Computed values

MgZnSe2 (#115), Si interstitial defect (Si_{i}), chemically ordered alloy by DD-RSH-CAM (remark: the guest may have taken a host atom's site) => nearest-neighbour distance dNN of Si (neighbour: Se), charge +4 2.27 angstrom